Computed values

According to HSE06, a F_i center in zinc-blende Ge0.5Si0.5 has a nearest-neighbour F–Si distance, charge state +1 of 1.70 angstrom and a nearest-neighbour F–Si distance, charge state -1 of 1.89 angstrom.

According to HSE06, F-decorated O vacancy near the interface of amorphous Al2O3 on amorphous InGaZn4O7 (distance from interface 2 into the amorphous InGaZn4O7: 0.2 Å) (remark: one site in one model; includes a wider rearrangement of the stack; not checked against measurements) has an Eb (positive if bound) vs. interstitial F 7.0 Å into amorphous InGaZn4O7, EF at the conduction band minimum of amorphous InGaZn4O7 of 1.74 eV.

At the r²SCAN+rVV10//rev-vdW-DF2 level, the step in which adsorbed CH3C(O)NCH2 and adsorbed O react to give adsorbed CH3C(O)NCH and adsorbed OH on Ir(111) (remark: not checked against measurements) shows a reaction energy for separately adsorbed reactants and products of 0.43 eV.

At the HSE06 on r²SCAN geometries level, an O atom (bonded to 1 In and 2 Ga; 1.61 Å from the defect) at interstitial H (charge -1; as a hydroxyl; nearest metals Ga at 2.4 Å, Ga at 2.5 Å, Ga at 2.5 Å, Ga at 2.8 Å and In at 2.9 Å) in amorphous In-Ga oxide (In:Ga = 1:1) (remark: such values missed their lab check; a learned potential made the glass; it may ionize in a larger cell; metals trap two of the electrons, and in HSE06 such forms are almost never as stable as charge +1; includes a lasting rearrangement of the glass) shows a nuclear quadrupole coupling constant C_Q of ¹⁷O of 4.22 MHz.